Simulation summary

When monoclinic ReMnB8 [P2/m] is calculated with SCAN (remark: doubtful: it includes the strain energy of another functional's geometry), the formation energy is -0.12 eV/atom. We ran r2SCAN+D3(BJ) on rhombohedral Ga4SSe3Te2 [R3m] and found that its formation energy is -0.42 eV/atom. We ran optPBE-vdW on tetragonal ZnNi5Fe2 [I4/mmm] (remark: doubtful: it includes the strain energy of another functional's geometry) and found that its formation energy is -0.07 eV/atom. When orthorhombic NiPtIr2 [Cmcm] is calculated with vdW-DF2 (remark: doubtful: it includes the strain energy of another functional's geometry), the formation energy is 0.23 eV/atom. When tetragonal SnHgCu2Se4 [I-4] is calculated with DFT (r2SCAN) (remark: doubtful: it includes the strain energy of another functional's geometry), the formation energy is -0.33 eV/atom. When trigonal Zn5Hg3S7Se [P3m1] is calculated with PET-MAD-S 1.6 (machine-learned potential), the formation energy is -0.67 eV/atom. When V6AgSe8 [R-3] is calculated with SevenNet-l3i5 (machine-learned potential), the formation energy is -0.64 eV/atom. We ran PBEsol+D3 on tetragonal ordered KBr0.5I0.5 [P4/mmm] and found that its formation energy is -2.09 eV/atom. When cubic Ga3Co8Fe4Si [Pm-3m] is calculated with DFT-PBEsol, the formation energy is -0.29 eV/atom. When orthorhombic SnCdAg2S2Se2 [Ama2] is calculated with WC (remark: doubtful: it includes the strain energy of another functional's geometry), the formation energy is -0.22 eV/atom. When BaIr2In5 [Immm] is calculated with DFT (r2SCAN), the formation energy is -0.43 eV/atom. When tetragonal Al5N2P2Sb [I-4m2] is calculated with revTPSS (remark: doubtful: it includes the strain energy of another functional's geometry), the formation energy is -0.49 eV/atom. When SrCd4Mg [P4/mmm] is calculated with DFT (r2SCAN), the formation energy is -0.16 eV/atom. When SrLaCu2Al12 [I4/mmm] is calculated with PET-OMAD-S (machine-learned potential), the formation energy is -0.19 eV/atom. When triclinic C24H15AsF6O8S8 [P-1] is calculated with SevenNet-l3i5+D3(BJ) (machine-learned potential), the formation energy is -0.48 eV/atom. We ran DFT (LDA) on AlGeNO2 [Imma] (remark: doubtful: it includes the strain energy of another functional's geometry) and found that its formation energy is -1.55 eV/atom. When orthorhombic Ag3Mo5 [Cmm2] is calculated with DFT (r2SCAN), the formation energy is 0.29 eV/atom. We ran DFT (r2SCAN) on tetragonal Ga2V6C [P4/mmm] and found that its formation energy is -0.35 eV/atom. When SmYCo [Immm] is calculated with PET-OMat-S (machine-learned potential), the formation energy is -0.10 eV/atom. When Ba2WTiO6 [Fm-3m] is calculated with TM, the formation energy is -2.90 eV/atom. We ran WC on tetragonal CuPt5P [P4/mmm] (remark: doubtful: it includes the strain energy of another functional's geometry) and found that its formation energy is -0.25 eV/atom. When PbCd3S4 [Cc] is calculated with PET-OMAD-S+D3(BJ) (machine-learned potential), the formation energy is -0.58 eV/atom. We ran BEEF-vdW on orthorhombic PbRb2Sb2 [Ibam] and found that its formation energy is -0.27 eV/atom. When rhombohedral MoTi3C4 [R-3m] is calculated with PET-MAD-S 1.6 (machine-learned potential), the formation energy is -0.81 eV/atom. When tetragonal PdPtSi [P4/nmm] is calculated with DFT (r2SCAN), the formation energy is -0.66 eV/atom. We ran PET-OMat-S (machine-learned potential) on Al2Co3 [R-3m] and found that its formation energy is -0.33 eV/atom. When orthorhombic Ba2ZnAsBi [Cmc21] is calculated with DFT (r2SCAN), the formation energy is -0.99 eV/atom. When tetragonal In2ZnCuY [I4mm] is calculated with OFR2 (remark: doubtful: it includes the strain energy of another functional's geometry), the formation energy is -0.35 eV/atom. When monoclinic NbSTe [Cm] is calculated with r2SCAN+rVV10, the formation energy is -0.90 eV/atom. We ran PET-OMat-S (machine-learned potential) on PtCo4Al5 [P4/m] and found that its formation energy is -0.66 eV/atom. When orthorhombic In2Ag2Au7 [Immm] is calculated with SCAN+rVV10 (remark: doubtful: it includes the strain energy of another functional's geometry), the formation energy is -0.15 eV/atom. We ran SevenNet-0 (machine-learned potential) on orthorhombic Co2MoHf3Ge3 [Amm2] and found that its formation energy is -0.64 eV/atom.